Calculated properties

V_O with added H near the a-SiO2/a-InGaZnO4 interface (model 2) (5.7 Å into the amorphous SiO2 from interface 1) was studied in HISS (remark: one site in one model; one charge is only metastable; the same calculation in HSE06 missed its lab check), where its transition level above valence band of amorphous InGaZnO4 (+1/0) equals 3.75 eV.